Calculated properties

clean a-HfO₂, etch step Br2(g) → Br (on 1 Hf) + Br (on 2 Hf and 1 O) (Br2 breaking its Br-Br bond), 1.19 nm² cell / ωB97M-V//r²SCAN+rVV10 (remark: not checked against measurements; a lower path may exist; one patch of a glass that a learned potential made) / reaction barrier with respect to the path's starting point -0.13 eV / transition state energy with respect to the separated reactants -0.87 eV / reverse reaction barrier 0.32 eV / overall barrier (largest rise from any state to a later one) 0.00 eV
rutile MgF₂, Sn_Mg / r²SCAN with HSE06 band edges (remark: a charge may not be stable) / zero-phonon line for electron capture in charge state +1 4.98 eV / relaxation energy for electron capture in charge state +1 2.08 eV / average phonon energy for electron capture in charge state +1 62 meV / lower-bound estimate of the Huang–Rhys parameter S for electron trapping in charge state +1 33.4 / classical barrier for nonradiative electron capture in the +1 charge state 1.01 eV / full width at half maximum of the emission band at 300 K for electron capture at charge +1 0.93 eV